Computed values

Task: estimate the EV93 result for a neutral aluminum-site vacancy (V_{Al}) in LaZn2Al2 in I4/mmm (supercell of 25 atoms).
Answer: electronic DOS in a window of about ±0.4 eV centered on the Fermi energy 0.389 states/eV per atom